Calculated properties

* gas-phase reaction SeHCl → SeCl + H: PBE0-D3(BJ) length of the Se-H bond to the dissociating ligand before dissociation 1.469 Å, sum of Wiberg-Mayer bond orders to the leaving ligand 0.97, relaxed force constant (1/compliance constant) of the scissile bond 340 N/m, Bader charge of the leaving ligand in the reactant -0.08 e, electronic bond dissociation energy without fragment relaxation 315 kJ mol⁻¹